DFT results

Hf6Ta2TeSSe14, V_Hf^× (site 4 of 4) in a sheet, 24-atom cell, μi = μi(pure element) | DFT-PBE | E_form 5.04 eV